[GGA-PBEsol] tetragonal Ti4Co5Ni [P4/mmm, no. 123], (110) plane strained biaxially by -0.5%: lattice constant a = 2.980 Å, lattice constant c = 13.56 Å, density = 7.512 g/cm³, mean distance to the nearest neighbour = 2.471 Å, shortest distance from Co to its first shell of neighbours = 2.431 Å, longest distance from Co to its first shell of neighbours = 2.980 Å
[GGA-PBE] rhombohedral TiTaSi2 [R-3m, no. 166], (0001) plane strained biaxially by +2%: lattice constant a = 3.674 Å, lattice constant c = 17.32 Å, density = 7.011 g/cm³, mean distance to the nearest neighbour = 2.557 Å, shortest distance from Ta to its first shell of neighbours = 2.584 Å, longest distance from Ta to its first shell of neighbours = 2.584 Å